DFT results

cubic NiF3 (nickel fluoride) in Pm-3m, No. 221 by DFT-PBEsol -> elastic constant C44 31.28 GPa, Poisson's ratio (Voigt–Reuss–Hill average) 0.292, longitudinal sound speed in the polycrystalline material 7.034 km s⁻¹, transverse wave speed c_T in a polycrystalline solid 3.815 km s⁻¹, Debye temperature Θ_D from the average sound velocity 545.1 K
AuCuFe2O4 in P-6m2, -2.4% biaxial strain in the (0001) plane by DFT (r2SCAN) -> cell parameter a 2.959 angstrom, unit cell dimension c 12.07 angstrom, ρ 7.915 g/cm3, mean distance to the closest neighbouring atom 1.952 angstrom, distance from gold to the closest atom in its first coordination shell 2.061 angstrom, distance from Au to its farthest first-shell neighbor 2.061 angstrom
hexagonal ZrFeSb (zirconium iron antimonide) in P63mc, No. 186 by DFT (r2SCAN) (remark: doubtful) -> average volume per atom 18.9 Å3/atom
rhombohedral Ag6SeO6 in R-3, No. 148, +2% isotropic strain within the (11-20) plane by hybrid DFT (HSE06) -> average volume per atom 14.4 Å3/atom
cubic IrMn7 intermetallic in Fm-3m, No. 225 by DFT (r2SCAN) -> magnetic moment 3.47 μ_B/atom
monoclinic In2Si2O7 in C2/m, No. 12, -3% isotropic strain within the (010) plane by DFT (r2SCAN) -> calculated band gap 3.61 eV
monoclinic Ag2Al5 intermetallic in C2/m, No. 12 by HISS+SOC -> electronic density of states near the Fermi level (within about 0.2 eV) 0.281 states/eV per atom
monoclinic Co2V2O7 (cobalt vanadium oxide) in C2/c, No. 15 by HSE12s (remark: doubtful) -> electron effective mass m* 2.53 mₑ
α-Sn in Fd-3m, No. 227, strained +3% in shear between [001] and [110] by DFT (r2SCAN) -> mean distance to the closest neighbouring atom 2.831 angstrom, distance from tin to the closest atom in its first coordination shell 2.831 angstrom, distance from Sn to its farthest first-shell neighbor 2.859 angstrom
orthorhombic Sn3Si2C3 in Fmm2, No. 42, using the Ge3Si2C3 cell parameters by hybrid DFT (HSE06) -> calculated band gap 0.00 eV
trigonal GaSnO3 (gallium tin oxide) in P-31m, No. 162 by RPA@r2SCAN -> formation energy per atom -1.78 eV atom⁻¹
rhombohedral Cd3Hg2SSe4 in R3m, No. 160 by hybrid DFT (HSE06) -> calculated band gap 0.58 eV
CsRbCu4As2 in Pmm2 by MACE-MPA-0 (machine-learned potential) -> isotropic shear modulus μ (Hill approximation) 15.69 GPa, modulus of elasticity (Hill average) 41.11 GPa, Poisson's ratio (Voigt–Reuss–Hill average) 0.310, longitudinal sound speed in the polycrystalline material 3.318 km s⁻¹, transverse wave speed c_T in a polycrystalline solid 1.740 km s⁻¹, Debye temperature Θ_D from the average sound velocity 198.3 K
monoclinic Cd2As3I in C2/c, No. 15, (010)-plane biaxial strain: +2%, cell clamped out of plane by DFT-PBEsol -> hole effective mass (harmonic mean over directions) 0.512 mₑ, E_strain 5.201 meV per atom, mean in-plane stress (negative in compression) 1.686 GPa
orthorhombic Sc3HfCo4 intermetallic in Pmmm, No. 47, -1.5% isotropic strain within the (001) plane by DFT-PBEsol -> average volume per atom 14.5 Å3/atom
orthorhombic In2AlAsSb2 in F222, No. 22 by DFT-PBEsol -> average volume per atom 24.0 Å3/atom